{"formula": "alpha-La2S3", "case": "at 300 K", "xc": "r2SCAN+rVV10", "phononic part of the thermal conductivity [W/m-K]": 2.9, "phonon thermal conductivity of the isotopically pure crystal [W/m-K]": 2.9, "lattice thermal conductivity κL for 100 nm grains [W/m-K]": 2.1, "lattice contribution to the thermal diffusivity [mm²/s]": 1.8, "constant-volume heat capacity [MJ/(m³ K)]": 1.56, "heat-capacity-weighted anharmonic linewidth (% of frequency)": 1.8, "measured": "La2S3 (γ, Th3P4-defect structure, I-43d): thermal conductivity = 2.3 W/(m K)"}
{"formula": "Sr7Zr(BO3)6", "sg": "R-3", "case": "holes", "xc": "r2SCAN + SOC", "remark": "The holes are so heavy that they may hop rather than move in bands, which the calculation assumes", "Seebeck coefficient at room temperature and a carrier concentration of 1e+18 cm⁻³ [μV/K]": 763, "Seebeck coefficient at room temperature and a carrier concentration of 1e+19 cm⁻³ [μV/K]": 564, "Seebeck coefficient at room temperature and a carrier concentration of 1e+20 cm⁻³ [μV/K]": 365, "Seebeck coefficient at room temperature and a carrier concentration of 1e+21 cm⁻³ [μV/K]": 162}
{"formula": "ZrHf2N4", "sg": "Cmcm", "xc": "HSE06 + SOC", "S_undoped(600 K) with DOS scattering [μV/K]": -448, "S_undoped(900 K) with DOS scattering [μV/K]": -330}
{"formula": "PaCs2F7", "sg": "C2/c", "xc": "r2SCAN", "highest lattice vibrational frequency [cm⁻¹]": 540, "arithmetic mean of the phonon frequencies [cm⁻¹]": 207, "Debye temperature from the first moment of the phonon density of states [K]": 398, "maximum phonon gap width Δω_max [cm⁻¹]": 22, "ZPE [meV per atom]": 38.5, "cv at 298 K [J g⁻¹ K⁻¹]": 0.355}
{"formula": "ordered Hf0.5Ti0.5N", "sg": "P4/mmm", "xc": "PBEsol + SOC", "a-axis resistivity at room temperature [micro-ohm cm]": 20, "resistivity ρc at room temperature [micro-ohm cm]": 17}
{"formula": "TmTlS2", "sg": "R-3m", "xc": "r2SCAN + SOC", "ni(900 K) [cm^-3]": 9.9e+15}
{"formula": "SrIrGa6", "sg": "P4/mmm", "xc": "PBEsol + SOC", "phonon energy ħω below which 50% of the resistivity ρ(77 K) arises [meV]": 9.7}
{"formula": "Cr3Sr2O8", "sg": "P-1", "xc": "r2SCAN+U", "average second-order on-site IFC of Sr atoms [N/m]": 133, "average second-order on-site IFC of Cr atoms [N/m]": 400, "average second-order on-site IFC of O atoms [N/m]": 205}
{"formula": "SrTeSe2", "sg": "Pm", "xc": "r2SCAN+rVV10 and r2SCAN", "remark": "signs depend on the cell's orientation", "piezoelectric strain constant d31 [pC/N]": 3.7, "piezoelectric strain constant d32 [pC/N]": 12.0, "piezoelectric strain constant d33 [pC/N]": 4.1, "piezoelectric strain constant d35 [pC/N]": -71.9}
{"formula": "wurtzite-derived ZnSiN2", "xc": "r2SCAN", "Fröhlich effective mass for holes [m0]": 1.9, "electron Fröhlich mass [m0]": 0.35}
{"formula": "ReMgBa2N4", "sg": "P2_1/m", "xc": "r2SCAN", "vibrational free energy F_vib at T = 50 K [meV per atom]": 57, "vibrational free energy F_vib at T = 100 K [meV per atom]": 54, "vibrational free energy F_vib at T = 200 K [meV per atom]": 40, "vibrational free energy F_vib at T = 298 K [meV per atom]": 18, "vibrational free energy F_vib at T = 600 K [meV per atom]": -87, "vibrational free energy F_vib at T = 1000 K [meV per atom]": -282}
{"formula": "SnBaGeO5", "sg": "C2/c", "case": "electrons in the conduction band", "xc": "HSE06 + SOC", "peak τ-scaled power factor σS²/τ at room temperature [×10¹⁰ W/(m K² s)]": 2.4, "peak τ-scaled power factor σS²/τ at 600 K [×10¹⁰ W/(m K² s)]": 6.7, "peak τ-scaled power factor σS²/τ at 900 K [×10¹⁰ W/(m K² s)]": 12}
{"formula": "RhScSb", "sg": "F-43m", "xc": "r2SCAN", "superconducting pairing gap [meV]": 0.15, "London magnetic penetration depth [nm]": 54, "superconducting coherence length [nm]": 410, "phonon-enhanced Sommerfeld coefficient [mJ/(K² mol of formula units)]": 9.1, "spin-summed Fermi-level DOS [per eV per atom]": 0.87, "ħΩ_p [eV]": 4.4}
{"formula": "MgInGaSe4", "sg": "I-4", "xc": "r2SCAN+rVV10 and r2SCAN", "effective e33 along the optimum direction [C/m²]": 0.21, "maximum d33 over all directions [pC/N]": 3.8, "maximum shear piezoelectric response d_shear [pC/N]": 9.3, "absolute value of the hydrostatic piezoelectric charge coefficient [pC/N]": 0.0, "longitudinal g_max [mV m/N]": 47.3, "maximum thickness-mode electromechanical coupling coefficient k_t² [%]": 0.7}
{"formula": "Ag2TeF6", "sg": "P42/mnm", "case": "electrons", "xc": "r2SCAN + SOC", "peak τ-scaled power factor σS²/τ at room temperature [×10¹⁰ W/(m K² s)]": 20, "peak τ-scaled power factor σS²/τ at 600 K [×10¹⁰ W/(m K² s)]": 31, "peak τ-scaled power factor σS²/τ at 900 K [×10¹⁰ W/(m K² s)]": 34}
{"formula": "Al2(PO4)(OH)3", "sg": "C2/m", "case": "electrons", "xc": "HSE06 + SOC", "Seebeck coefficient at 900 K and a carrier concentration of 1e+18 cm⁻³ [μV/K]": -543, "Seebeck coefficient at 900 K and a carrier concentration of 1e+19 cm⁻³ [μV/K]": -346, "Seebeck coefficient at 900 K and a carrier concentration of 1e+20 cm⁻³ [μV/K]": -163}